DFT results

r²SCAN gives Cl6Cs2HgMn (Fm-3m) a total magnetic moment per atom of 0.00 μB per atom.

PBE predicts that black P has a total magnetic moment per atom of 0.00 μB per atom.

r2SCAN+D4 predicts that CdGeP2 (Pna21) has a total magnetic moment per atom of 0.00 μB per atom.

r²SCAN predicts that Cl6NaOs2 (C2/m) has a total magnetic moment per atom of 0.00 μB per atom.

r2SCAN+U gives F6MnNi (Pn-3) a total magnetic moment per atom of 0.62 μB per atom. When F6MnNi (phase not stated) is measured, the saturation moment per atom is 0.569 μB (4.2 K).

PBE gives Cs2TaTe3 (Imm2) a total magnetic moment per atom of 0.00 μB per atom.

r²SCAN predicts that CrH5Li3 (P4/mbm) has a total magnetic moment per atom of 0.00 μB per atom.

r2SCAN+rVV10 gives Ac2Sb4Tl (P-4m2) a total magnetic moment per atom of 0.00 μB per atom.

r2SCAN+rVV10 predicts that H4O4Pb (Pc) has a total magnetic moment per atom of 0.00 μB per atom.

r²SCAN gives Fe5Na2O8 (C2) a total magnetic moment per atom of 0.27 μB per atom.

r²SCAN predicts that MnTe2 (Fd-3m) has a total magnetic moment per atom of 1.02 μB per atom.

PBE predicts that Al3MoTi4 (R-3m) has a total magnetic moment per atom of 0.00 μB per atom.

r²SCAN gives NpO8PoV2 (Imm2) a total magnetic moment per atom of 0.42 μB per atom.

r2SCAN+U gives Cl11Li7Ni2 (C2/m) (remark: the magnetic order is undecided) a total magnetic moment per atom of 0.20 μB per atom.

r²SCAN gives LaTa3O9 (P4/mmm) a total magnetic moment per atom of 0.00 μB per atom.

PBE predicts that IrScTe (F-43m) has a total magnetic moment per atom of 0.00 μB per atom.

PBE predicts that cubic double perovskite BiCs2F6Na has a total magnetic moment per atom of 0.00 μB per atom.

r2SCAN+U gives Co2Li3O5 (P-1) a total magnetic moment per atom of 0.10 μB per atom.

r²SCAN gives K3NiOTe (P21) a total magnetic moment per atom of 0.00 μB per atom.

r2SCAN+rVV10 gives HgHfCl6 (R-3) a total magnetic moment per atom of 0.00 μB per atom.

r2SCAN+D4 gives CON2S2 (P-1) a total magnetic moment per atom of 0.00 μB per atom.

r2SCAN+rVV10 predicts that NiRuTaTe2 (P21) has a total magnetic moment per atom of 0.00 μB per atom.

r2SCAN+rVV10 predicts that BaMn2As2 (P-3m1) has a total magnetic moment per atom of 0.00 μB per atom.

r2SCAN+D4 gives P6S19 (P1) a total magnetic moment per atom of 0.00 μB per atom.

PBE predicts that Ge2Li5 (R-3m) has a total magnetic moment per atom of 0.00 μB per atom.

HSE06 predicts that BiKO8S2 (R32) has a total magnetic moment per atom of 0.00 μB per atom.

HSE06 predicts that NiCoFeO4 (Imma) has a total magnetic moment per atom of 0.43 μB per atom.

r²SCAN gives FKO2Tc (P4/mmm) a total magnetic moment per atom of 0.00 μB per atom.

r2SCAN+rVV10 predicts that BaSnGe3O9 (P-6c2) has a total magnetic moment per atom of 0.00 μB per atom.

r²SCAN gives K2TlSb (P63/mmc) a total magnetic moment per atom of 0.00 μB per atom.

HSE06 predicts that AsBa3N (P63/m) has a total magnetic moment per atom of 0.00 μB per atom.

r2SCAN+rVV10 predicts that H6Li2MnO6 (P31c) (remark: the magnetic order is undecided) has a total magnetic moment per atom of 0.00 μB per atom.